DFT results

| compound | space group | theory | result |
|---|---|---|---|
| BaCa₆Mg₆ | Immm, orthorhombic | r2SCAN | states at the Fermi level per eV per atom of its element (Ba 5d) 1.35; states at the Fermi level per eV per atom of its element (Ca 3d) 0.84 |
| TbFe₅P₃ | Pnma, orthorhombic | r2SCAN | states at the Fermi level per eV per atom of its element (Tb 5d) 0.29; states at the Fermi level per eV per atom of its element (Fe 3d) 0.63; states at the Fermi level per eV per atom of its element (P 3p) 0.15 |
| CaZrP2 | R-3m | r2SCAN | interband ε2 (0.5 eV) 0.86; interband ε2 (0.75 eV) 0.40; interband ε2 (1 eV) 8.2; interband ε2 (1.25 eV) 21; interband ε2 (1.5 eV) 20; interband ε2 (2 eV) 15 |
| TaCo6Ga5 | Cmmm | r2SCAN | states at the Fermi level 0.31 per eV per atom |